At the DFT-HSE06 level, Zn2CaP2 (space group P-3m1, no. 164) shows a computed Eg^dir of 1.97 eV.